Simulation summary

Formula, Symmetry, Method, Electron band mass [m₀]
MnInWO6, P42nm, r2SCAN+U, 4.50
C12H13CsO9, No. 2, r2SCAN+rVV10, 10.00